Computed values

tetragonal Ti2Pt2NiCuAl2 [P-4m2, #115] by r²SCAN → density of states within about 0.2 eV of the Fermi level 0.599 states/eV per atom